DFT results

At the r²SCAN level, Zr3N (R-3c) (-1.5% biaxial strain in the (0001) plane) shows an atomic volume of 17.9 Å3/atom. According to GGA-PBEsol, Cu2AuIn (F-43m) (at 16 GPa) (remark: without LO-TO splitting) has a maximum zone-center phonon frequency (no LO-TO splitting) of 204 cm^-1. According to EAM (force field), Pd (palladium) (#63) (remark: doubtful) has a total energy with respect to the I4/mmm structure of 127.7 meV/atom. At the GGA-PBEsol level, Ir2NbVO8 (Pmmm) shows a DOS near EF (about ±0.4 eV) of 0.430 states/eV per atom, a spin polarization ratio near the Fermi energy of 27.05 % and a maximum local spin moment of 0.652 μ_B. According to GGA-PBEsol, K4PtNiH4 (P4/mmm) has a unit-cell parameter a of 4.025 Å, a c-axis lattice parameter of 11.98 Å, a density of 3.543 g/cc and an average nearest-neighbour interatomic distance of 2.075 Å. According to LDA, Mo4SSe3Te4 (#156) (biaxial ε∥ = +1.6%, (0001) plane) has an atomic volume of 22.3 Å3/atom. At the GGA-PBEsol level, ordered Ga0.5Al0.5N (#156) shows a calculated band gap of 2.70 eV. According to BLYP, MoP (molybdenum monophosphide) (#187) has a DOS near EF (about ±0.2 eV) of 0.455 states/eV per atom and an average Fermi velocity of 5.423 10⁵ m/s. According to HSE06, a free-standing 2D crystal of InSbTe2Se (remark: doubtful) has an electron affinity of 4.99 eV. According to GGA-PBEsol, CaPbZrHfO6 (I-4) (remark: doubtful) has a me* of 0.45 mₑ. At the rSCAN level, ordered AlP0.75As0.25 (#38) (-1.2% [010] uniaxial strain) shows a me* of 0.31 mₑ. At the PET-OMat-S (machine-learned potential) level, ordered NiGe0.25Si0.75 (#146) shows an enthalpy of formation of -0.32 eV per atom. According to PBE+D3(BJ), InVSe4 (#10) (applied [001]–[010] shear of +4.5%) has a DOS near EF (about ±0.2 eV) of 0.551 states/eV per atom, a spin polarization ratio near the Fermi energy of 28.91 %, a maximum local spin moment of 0.604 μ_B, a total energy per atom referenced to zero strain of 3.818 meV/atom and a shearing stress (τ) of 1.210 GPa. At the LDA level, AlIn2N3 (#164) (remark: without LO-TO splitting) shows a maximum zone-center phonon frequency (no LO-TO splitting) of 619 cm^-1. At the SevenNet-0 (machine-learned potential) level, FeOsBi2I2 (#10) (biaxial ε∥ = +1.5%, (100) plane) shows an atomic volume of 27.1 Å3/atom. According to SevenNet-0 (machine-learned potential), CrMoN2 (#25) (biaxial ε∥ = -1%, (001) plane) has an atomic volume of 9.3 Å3/atom. At the AM05 level, FeCo3 (#123) (biaxial ε∥ = +1%, (100) plane) shows a total magnetic moment per atom of 1.89 Bohr magnetons per atom. According to PET-MAD-S 1.6 (machine-learned potential), chalcopyrite copper gallium ditelluride has an atomic volume of 27.4 Å3/atom. According to GGA-PBE, Pb2TiHfO6 (Pmm2) (remark: doubtful) has a me* of 1.03 mₑ. At the GGA-PBE level, fcc metallic silver shows a DOS near EF (about ±0.2 eV) of 0.275 states/eV per atom, an average Fermi velocity of 13.94 10⁵ m/s, a G_Hill of 27.49 GPa, a modulus of elasticity (Hill average) of 74.89 GPa, a stiffness matrix element C11 of 110.4 GPa and a stiffness matrix element C12 of 80.74 GPa. Measurements on it find a shear modulus of 27 GPa (isotropic), a Young's modulus of 82.7 GPa (isotropic), a C11 of 124 GPa (A1, single crystal, 298 K, adiabatic) and a C12 of 93 GPa (single crystal, 300 K). At the GGA-PBE level, WC-type tantalum monoarsenide (biaxial ε∥ = +3%, (0001) plane) shows a lowest ω_opt(Γ) (< 0 if imaginary) of 229.6 cm^-1. According to PET-MAD-S 1.6 (machine-learned potential), InAl5N6 (#8) has an atomic volume of 11.2 Å3/atom. At the r²SCAN level, Zn2PH (P-6m2) shows a DOS near EF (about ±0.2 eV) of 0.032 states/eV per atom. According to PET-OMat-S (machine-learned potential), Pb3Ge2S5 (R-3m) (remark: without LO-TO splitting) has a maximum zone-center phonon frequency (no LO-TO splitting) of 253 cm^-1. At the GGA-PBEsol level, Ba3B2As4 (P212121) shows a calculated minimum vertical band gap of 1.396 eV. According to GGA-PBEsol, C5SnN8 (#82) has a harmonic average of the effective mass of holes over crystal directions of 1.830 mₑ. According to GGA-PBE, TaV2MoCN3 (#156) (biaxial ε∥ = -2.4%, (0001) plane) has a calculated band gap of 0.00 eV. According to MACE-MPA-0 (machine-learned potential), Ni2Ag3Al3 (#99) has an enthalpy of formation of -0.08 eV per atom. At the PET-OMat-S (machine-learned potential) level, Ta3V8W (#160) (biaxial ε∥ = -2.4%, (0001) plane) shows a total energy per atom referenced to zero strain of 14.44 meV/atom and a mean biaxial stress (tension positive) of -7.002 GPa. According to GGA-PBE, cuprite (red copper oxide) (biaxial ε∥ = +2.4%, (110) plane) has a lowest ω_opt(Γ) (< 0 if imaginary) of 56.32 cm^-1. According to HSE06@PBE, Li2PbMgP2O8 (#147) (+1.6% axial strain along [11-20] at fixed cross-section) has a calculated band gap of 6.35 eV. At the r²SCAN level, NaMnNbO4 (#95) shows a maximum local spin moment of 4.480 μ_B.